{"formula": "non-crystalline TiO2", "case": "reaction Ti-O + H2 → Ti-H + H-O of one molecule with one Ti-O bond, one bond chosen as representative, 1.92 Å long, coordination 6 O at the attacked Ti and 3 Ti at the leaving O, angles to the bond at that O 102° and 160°", "xc": "rev-vdW-DF2 on r2SCAN+rVV10 geometries", "remark": "barely checked against measurements; a learned potential made the glass; probably about 0.2 eV too low, to judge by coupled cluster on molecules; the search is unsure in glasses with a metal; reducing the cations instead may be far more favourable; the attacked bond doesn't fully break", "transition-state energy (relative to the free gas and the empty glass) [eV]": 2.17, "activation barrier (from the molecule's lowest state beside the bond) [eV]": 1.79}
{"formula": "FeSi-type ruthenium monosilicide", "case": "As_i center", "xc": "HSE06 hybrid DFT", "remark": "a lower state may be missing; the guest may have taken a host atom's site; this method missed its lab check", "highest stable charge [e]": 1, "lowest stable charge [e]": 0.00}
{"formula": "amorphous Si3N4 film surface with NH2 and NH site densities of 4.3 and 4.3 nm⁻², respectively", "case": "reaction NH2* + HCOOH → O2CH* + NH3, 1.16 nm² of surface per supercell", "xc": "HSE06-D3(BJ)//r2SCAN+rVV10", "remark": "not checked against measurements; its edge-sharing tetrahedra may be unusually reactive; one patch of a glass that a learned potential made; the slab has a lower form", "reaction energy (from the separated reactants to the adsorbed products) [eV]": -0.69, "reaction energy (from the separated reactants to the separated products) [eV]": -0.42, "reaction energy (from the separated reactants to the separated products, with the surface annealed) [eV]": -0.55, "desorption energy of the gaseous product [eV]": 0.28}
{"formula": "SnCl4 on an otherwise clean Mo(110) surface", "case": "coverage 0.89 per nm², reacted: split into Sn (on Mo) and 4 × Cl (on Mo), 4 Sn-Cl bonds opened", "xc": "rev-vdW-DF2", "remark": "the same calculation in r2SCAN+rVV10 missed its lab check", "reactive adsorption energy from the gas (negative if exothermic) [eV]": -8.36}
{"formula": "C", "sg": "Fd-3m", "case": "Cu on C's site, charge -1, 2 unpaired electrons, no free-carrier scattering", "xc": "HSE06 (partly with r2SCAN force constants) + T-matrix and Boltzmann transport", "remark": "the same calculation in r2SCAN missed its lab check on dopants that give free carriers; leaves out scattering by the defect's spin or reorientation; rough, as it's largely extrapolated to long waves; rough, as its spin state depends on the k-points", "lattice thermal conductivity at 300 K (1e21 defects/cm³) [W/(m K)]": 136}
{"formula": "amorphous HfO2 with 6.7 OH/nm²", "case": "HfCl4 adsorbed on a full inhibitor layer of bis(dimethylamino)dimethylsilane (bound by SiMe2(NMe2)2 + H* → SiC4H12N* + C2H7N; 1.7 per nm²), 1.19 nm² surface unit cell, gas-phase pressure of 10 Pa", "xc": "transition-state theory on r2SCAN+rVV10", "remark": "not checked against measurements; one patch of a glass that a learned potential made; with estimated vibrations", "log10 of the equilibrium fractional coverage by the intact molecule, ignoring reactions (250 °C)": 0.0}
{"formula": "the reaction CH3OH* → CH2OH* + H* on Ru(0001) precovered with 1.9 (EtCp) per nm²", "case": "1.59 nm² cell", "xc": "harmonic transition-state theory on optB88-vdW//rev-vdW-DF2", "remark": "the same calculation in rev-vdW-DF2 missed its lab check on clean surfaces' barriers; any barrier to entering the layer is left out", "log10 of the reaction probability per collision from the gas (300 °C, if the layer doesn't block it)": -4.9}
{"formula": "amorphous SiO2 with 4.1 OH/nm²", "case": "reaction [C2H3O2]* + HfCpCl3 → Cl* + [C2H3O2]Hf(C5H5)Cl2 (HfCpCl3 = trichloro(cyclopentadienyl)hafnium) at a full inhibitor layer of acetic acid (bound by AcOH + OH* → C2H3O2* + H2O; 3.4 per nm²), less one molecule per cell,, 1.45 nm² surface unit cell, gas-phase pressure of 10 Pa", "xc": "transition-state theory on rev-vdW-DF2//r2SCAN+rVV10", "remark": "not checked against measurements; an unconfirmed saddle; one patch of a glass that a learned potential made; the slab has a lower form; with estimated vibrations", "log10 of the rate constant of the reaction from the adsorbed state in s⁻¹ (250 °C)": 2.4}
{"formula": "InP (indium monophosphide)", "case": "H_i center, q = -1, n_def = 1 × 10²⁰ cm⁻³, no scattering by free carriers", "xc": "r2SCAN + T-matrix and Boltzmann transport", "remark": "this method missed its lab check on dopants that give free carriers; the defect's scattering is probably a little low; rough, as an atom is too loosely held to be harmonic", "lattice thermal conductivity at 300 K (with only the defect's force-constant change, as if it had no mass) [W/(m K)]": 19.3}
{"formula": "gas-phase reaction Nb(NEt2)5 → NbH(NEt2)4 + EtN=CHMe", "xc": "PBE0-D3(BJ)", "magnitude of the transition state's imaginary frequency [cm-1]": 394, "C-H distance in the transition state (breaking bond) [Å]": 1.775, "Nb-N distance in the transition state (breaking bond) [Å]": 2.422, "Nb-H distance in the transition state (forming bond) [Å]": 1.865}
{"formula": "CoSi2 (cobalt disilicide)", "sg": "Fm-3m, cubic", "case": "shear displacement by [100] across the (001) plane, glide-plane interlayer distance 1.30 Å, biaxially stretched by 2% parallel to the slip plane", "xc": "PBEsol on r2SCAN geometries", "remark": "not checked against measurements", "unstable stacking fault energy (also relaxed sideways) [mJ/m²]": 1762}
{"formula": "V_O in a-In-Ga-Zn-O (In:Ga:Zn = 1:1:4)", "case": "156-atom supercell, sample 3", "xc": "r2SCAN meta-GGA", "remark": "a learned potential made the glass; not checked against measurements", "mean energy over all O sites, relative to the most stable form found (charge +2, each only locally relaxed) [eV]": 1.38, "standard deviation of the energy over all O sites (charge +2, each only locally relaxed) [eV]": 0.58}
{"formula": "Si2N2O (disilicon dinitride oxide)", "sg": "Cmc21, orthorhombic", "case": "Zn_Si center, charge -1, spin 1/2, about C1 symmetry, nucleus: N with 2 Si at 1.73 Å and 1 Zn at 2.03 Å, with the most spin", "xc": "DD-PBE0 on HSE06 geometries", "isotropic ¹⁴N hyperfine coupling a [MHz]": 26.8, "axial ¹⁴N hyperfine coupling b (A∥ = a + 2b) [MHz]": 38.3, "quadrupole coupling eQVzz/h of ¹⁴N [MHz]": 5.15, "net spin on the atom (in its Voronoi cell) [electrons]": 0.820}
{"formula": "F_O in amorphous In-Ga-Zn-O (In:Ga:Zn = 1:2:1)", "case": "former O site (originally 2 × Ga at 1.95/1.98 Å, 1 × Zn at 2.03 Å, 1 × In at 2.16 Å)", "xc": "HSE06 (relaxed in HSE06)", "remark": "a learned potential made the glass; not checked against measurements; one site in one model; the ion has left its site, so it's more like an interstitial near a neutral vacancy; includes a lasting rearrangement of the glass", "transition level below conduction band (+1/-1) [eV]": -0.70}
{"formula": "D022-TiGa3", "sg": "I4/mmm, tetragonal", "xc": "DFT (PBEsol)", "remark": "not checked against measurements", "Fermi surface area summed over both spins [Å⁻²]": 21.4, "mean Fermi velocity [×10⁵ m/s]": 6.30, "density of states at the Fermi level [states/(eV atom)]": 0.345}
{"formula": "In-Ga-Zn oxide (amorphous, 5:1:6 metal atomic ratio)", "case": "O atom (bonded to 1 In and 3 Zn; 3.18 Å from the defect) at an O vacancy (charge +2; the missing O was bonded to 2 In and 2 Zn; nearest metals Zn at 1.9 Å, In at 2.2 Å, In at 2.3 Å, Zn at 2.6 Å and Ga at 3.2 Å)", "xc": "r2SCAN meta-GGA", "remark": "such values missed their lab check; a learned potential made the glass; the sign means little, as η is near 1", "quadrupole coupling C_Q of ¹⁷O [MHz]": 2.90, "field-gradient asymmetry η": 0.98}
{"formula": "TiN (titanium(III) nitride)", "sg": "Fm-3m, cubic", "case": "under uniaxial tension along [110], all other stress components relaxed", "xc": "r2SCAN meta-GGA", "remark": "past the first instability in r2SCAN", "stiffness of the softest long-wavelength acoustic wave (at 15% tensile strain) [GPa]": 56.9, "stiffness of the softest long-wavelength acoustic wave (at 25% tensile strain) [GPa]": 1.0}
{"formula": "underdense amorphous InGaZnO4 of density 5.24 g/cm³", "case": "Zn atom (bonded to 4 O at 1.90 to 2.05 Å), defect-free, melt-quenched sample 1", "xc": "r2SCAN with semicore states", "remark": "such values missed their lab check; a learned potential made the glass", "quadrupole coupling C_Q of ⁶⁷Zn [MHz]": 26.1}
{"formula": "splitting of adsorbed Si2Cl6 into adsorbed SiCl2SiCl3 and one chlorine adatom on the silicon-terminated (10-11) plane of hexagonal MoSi2", "xc": "RPBE//rev-vdW-DF2", "remark": "not checked against measurements", "reaction energy (each species adsorbed separately) [eV]": -0.07}
{"formula": "8-formula-unit SrTiO3 perovskite supercell with 1 Zn substituted for Sr", "case": "stress-free, space group Amm2", "xc": "DD-PBE0 on r2SCAN+rVV10 geometries", "remark": "not checked against measurements", "calculated band gap [eV]": 3.7}
{"formula": "YAl3N4", "sg": "Cm, monoclinic", "case": "Mo_Al center, ordered alloy, Wyckoff position 2a, coordinated by 4 N at an average distance of 1.95 Å", "xc": "r2SCAN with HSE06 band edges", "highest stable charge [e]": 3, "lowest stable charge [e]": -1}
{"formula": "wurtzite AlN with Li on 4.17% of the cation sites and Hf on 8.33% of the cation sites", "case": "stress-free, one quasi-random Al42Hf4Li2N48 cell", "xc": "HSE06 hybrid DFT", "static permittivity perpendicular to c (at fixed strain)": 8.28, "static permittivity along c (at fixed strain)": 10.48}
{"formula": "O at an interstitial site in amorphous In-Ga-Zn oxide (In:Ga:Zn = 3:2:1 at. ratio)", "case": "at a site where it rests at charge 0 as a peroxide ion, with O bonded to In at 2.35 Å, In at 2.38 Å, In at 2.44 Å, and O bonded to In at 2.13 Å, In at 2.17 Å, In at 2.43 Å, Fermi level at the conduction band minimum, against ½O2", "xc": "r2SCAN meta-GGA", "remark": "a learned potential made the glass; not checked against measurements, and a related check on crystals missed; one site in one model", "formation energy (charge 0) [eV]": 0.94, "formation energy (charge -2) [eV]": -0.69}
{"formula": "thermal NbSi2 ALD on Si-terminated NbSi2(10-12) with Nb(N(CH3)2)5 as the niobium precursor and Si2H6 as the subsequent co-reactant", "case": "doses: 10 Pa for 2 s then 100 Pa for 10 s, with 5 s purges", "xc": "a mean-field microkinetic model on optB88-vdW//rev-vdW-DF2 (worse than guessing on published processes)", "remark": "this model missed its lab check; growth from the precursor alone may be false; the model has no sink for the precursor's carbon, so any that stays limits growth; saturation is unsure, as dense layers rebuild the surface; no growth of NbSi2, with solid Si3N4 favoured; that may be false, as this functional puts deposition too far uphill; not yet steady", "net Nb growth per cycle (100 °C) [atoms/nm²]": 0.00, "net Si growth per cycle (100 °C) [atoms/nm²]": 0.00}
{"formula": "gas-phase dissociative ionization e⁻ + SiI(OMe)3 → Si(OMe)3⁺ + I + 2 e⁻", "xc": "PBE0-D3(BJ)//ωB97X-D3(BJ)", "remark": "not checked against measurements", "thermochemical threshold energy at 0 K [eV]": 9.74}
{"formula": "aqueous conversion of [Zn(SO4)2(H2O)4]²⁻ (octahedral, singlet, ligand bound by 2 sulfuryl O) to [Zn(SO4)2(H2O)3]²⁻ (square pyramidal, singlet, ligand bound by 2 sulfuryl O)", "case": "balanced by liquid water; ligand, in any protonation state: sulfate", "xc": "LC-ωPBE-D3(BJ)/SMD//B3LYP-D4 with no outer waters", "remark": "not checked against measurements", "standard Gibbs energy change at 25 °C [kJ/mol]": -1.6}
{"formula": "zinc and silicon co-doped AlN, hexagonal BN-like polymorph with planarity enforced, 4.17% and 4.17% of cation sites respectively", "case": "unstressed, disorder represented by a single Al44Zn2Si2N48 quasirandom cell", "xc": "HSE06 on r2SCAN+rVV10 geometries", "remark": "this method missed its lab check", "calculated band gap (counting any defect levels) [eV]": 4.5}
{"formula": "attack of H3PO4 on Si(OH)3-OHf(OH)3 (a cluster representing hafnium silicate) that breaks the Si–O bond in water", "case": "plus 3 explicit H2O, etchant conc. 1 M, proceeding associatively", "xc": "r2SCAN-D4/SMD//B3LYP-D4", "remark": "this method missed its lab check; the change with temperature is unreliable; the metal has fewer neighbors than in many solids, so may react far more easily than its film; the metal may hold too few waters; forms with a further bridge, which can be much lower, were left out", "log10 of the Eyring rate per bond in s⁻¹ (80 °C, 1 mol/L of etchant)": 3.2, "log10 of the Eyring rate per bond in s⁻¹ (160 °C, 1 mol/L of etchant)": 5.2}
{"formula": "beta-gallium sesquioxide", "sg": "C2/m, monoclinic", "case": "Ag_Ga center, at the Ga site with 6 O neighbors (average distance 2.00 Å), spin moment 0 μB in the +2 charge state and 1 μB in the +1 charge state", "xc": "r2SCAN meta-GGA", "remark": "one charge would lose its carrier to a band; this method missed its lab check", "transition level above valence band (+2/+1) [eV]": -0.14, "transition level below conduction band (+2/+1) [eV]": 3.17}
{"formula": "gaseous NtBu", "case": "name: tert-butylnitrene", "xc": "ωB97X-D3(BJ)", "Hirshfeld charge on each CH3 group [e]": 0.04, "Hirshfeld charge on the C atom that bears no H [e]": 0.01, "Hirshfeld charge on the N atom [e]": -0.11, "Hirshfeld spin population on each CH3 group": 0.07, "Hirshfeld spin population on the C atom that bears no H": 0.10, "Hirshfeld spin population on the N atom": 1.69}
{"formula": "gas-phase bond fission of PtOF yielding PtF + O", "xc": "r2SCAN-D4//ωB97X-D3(BJ)", "remark": "not checked against measurements; a ground state's spin is unsure", "bond dissociation energy at 0 K [eV]": 4.92}
{"formula": "Y–Ge co-doped polar o-phase Hf0.5Zr0.5O2 (Pca2_1) with Y on 12.5% and Ge on 6.25% of cation sites, compensated by vacancies on 3.12% of O sites", "case": "unstressed, disorder represented by a single Hf13Zr13Y4Ge2O62 quasirandom cell", "xc": "r2SCAN+rVV10", "remark": "not checked against measurements", "Hill bulk modulus [GPa]": 193, "Hill shear modulus [GPa]": 88}